## fluorite CaF2
LDA results
median photon energy of the optical transitions: 12.37 eV

## Li2GeS3 [Imm2]
HSE results
median photon energy of the optical transitions: 7.434 eV

## Ca2MoO5 [I4mm]
ωB97X results
median photon energy of the optical transitions: 14.63 eV

## SnSr4O6 [R-3c]
r²SCAN results
median photon energy of the optical transitions: 9.229 eV